PBEsol predicts that Li2O (P42/mnm) (started as P42/mnm) has a total energy with respect to the Fm$\bar{3}$m structure of 63.28 meV/atom.